First-principles data

Calculations on the reaction O-H* + Mo(MeCp)(CO)2(NO) → O-Mo(CO)2(NO)* + MeCpH (Mo(MeCp)(CO)2(NO) = dicarbonyl(methylcyclopentadienyl)(nitrosyl)molybdenum) at a full inhibitor layer of acetic acid (bound by AcOH + OH* → C2H3O2* + H2O; 3.4 per nm²) on amorphous SiO2 with 4.1 OH per nm² (1.45 nm² cell, gas at 10 Pa) with transition-state theory on ωB97M-V//r2SCAN+rVV10 (remark: not checked against measurements; one patch of a glass that a learned potential made; the slab has a lower form; with estimated vibrations) yield a log10 of net reaction events per site per second at 150 °C, disregarding competing reactions of -25.9, a log10 of net reaction events per site per second at 250 °C, disregarding competing reactions of -21.2 and a log10 of net reaction events per site per second at 350 °C, disregarding competing reactions of -17.9.